Calculated properties

Compound, Symmetry, Method, "abs. cross section per particle volume (small sphere in water, 400–700 nm) [μm²/μm³]", "abs. cross section per particle volume (small sphere in water, 700–1350 nm) [μm²/μm³]"
L12 Mn3Sb, Pm-3m, r2SCAN meta-GGA, 15, 6.7
orthorhombic Sc5Bi, Cmmm, r2SCAN meta-GGA, 17, 7.2
orthorhombic ScAu2Si, Cmcm, r2SCAN meta-GGA, 12, 4.9
orthorhombic Sc4HfN5, Immm, r2SCAN meta-GGA, 3.1, 30
EuVF6, R-3, r2SCAN+U, 0.53, 0.38
monoclinic TaRhSi, P21/m, r2SCAN meta-GGA, 10, 3.2
tetragonal ordered Sc3In0.5Al0.5, P4/mmm, r2SCAN meta-GGA, 24, 5.1
tetragonal VMo2Rh9, P4/mmm, r2SCAN meta-GGA, 5.8, 2.0
Ca3Pt7Cu2, R-3m, r2SCAN meta-GGA, 18, 3.9
monoclinic Zr4C2O, C2/m, r2SCAN meta-GGA, 16, 5.6
cubic La3SiBr3, I4132, r2SCAN+rVV10, 15, 17
rhombohedral Ba2CuAl, R3m, r2SCAN+rVV10, 46, 6.4
cubic Rb4CoH6, Im-3m, r2SCAN meta-GGA, 2.8, 16
cubic vanadium, Pm-3n, r2SCAN meta-GGA, 11, 3.4
monoclinic Ti3Pd4P4, Pm, r2SCAN meta-GGA, 14, 3.9
tetragonal Rb2TlAg2Br7, I4/mmm, r2SCAN+rVV10, 8.9, 29
tetragonal Pt5ZnBi, P4/mmm, r2SCAN meta-GGA, 12, 3.1
monoclinic MoRh2Pt2, C2/m, r2SCAN meta-GGA, 7.0, 2.4
cubic CuPd5Se8, F-43m, r2SCAN meta-GGA, 20, 4.5
BaSrCaFeO6, F-43m, r2SCAN+U, 8.6, 3.2
Ca8IrPd2, C2/m, r2SCAN meta-GGA, 37, 7.1
tetragonal SrSn8, I4/mmm, r2SCAN meta-GGA, 6.8, 2.4
orthorhombic Ca2PdSi, Amm2, r2SCAN meta-GGA, 25, 4.8
orthorhombic VIr2Pd, Ama2, r2SCAN meta-GGA, 6.3, 2.5